Computed values

The (010) surface of ordered In0.25Al0.75Sb (Cm, #8) (4.4 Å slab) was studied in PBEsol, where its E_vac − E_CBM equals 3.78 eV.
Within PBEsol+DMFT, the (10-10) surface of Ti3Pd4In2 (P-3m1, #164) (3.8 Å slab) is found to have a maximum long-time d-shell magnetic moment in the paramagnetic phase of 0.706 Bohr magnetons, a largest equal-time local magnetic moment of any d shell of 1.752 Bohr magnetons and a quasi-particle mass in units of the bare band mass of 1.571.